Calculated properties

1. rutile TiO₂ (space group #136), substitutional Fe on the Ti site: r²SCAN Bader charge of the Fe atom in charge state +3 1.97 e, Bader charge of the Fe atom in charge state +1 2.01 e, Bader charge of the Fe atom in charge state 0 1.98 e, Bader charge of the Fe atom in charge state -1 1.92 e, Bader charge of the Fe atom in charge state -2 1.62 e
2. cubic ordered AlSb₀.₇₅As₀.₂₅ (space group #215), substitutional Fe on the Al site, ordered phase of the alloy: r2SCAN+rVV10 Bader charge of the Fe atom in charge state 0 0.66 e, Bader charge of the Fe atom in charge state -1 0.59 e
3. wurtzite BeO (space group #186), interstitial Fe: r²SCAN (remark: the guest may have taken a host atom's site) Bader charge of the Fe atom in charge state +3 1.77 e, Bader charge of the Fe atom in charge state +2 1.27 e